r²SCAN with semicore states run on low-density amorphous InGaZnO₄ (4.75 g/cm³), Zn atom (bonded to 4 O at 1.95 to 2.00 Å), defect-free, quenched sample 5 (remark: such values missed their lab check; a learned potential made the glass) finished: C_Q(⁶⁷Zn) = 19.8 MHz